First-principles data

According to the free ion's multiplets, Sm2Mg3Cd (P-3m1) has a theoretical free-ion effective moment per f ion at room temperature of 1.6 μ_B. According to the free ion's multiplets, YbVO4 (Cmcm) has a theoretical free-ion effective moment per f ion at room temperature of 4.5 μ_B. According to the free ion's multiplets, LiGd2Os (Fm-3m) has a theoretical free-ion effective moment per f ion at room temperature of 7.9 μ_B. At the the free ion's multiplets level, Sr2EuBiO6 (R-3) shows a theoretical free-ion effective moment per f ion at room temperature of 3.1 μ_B.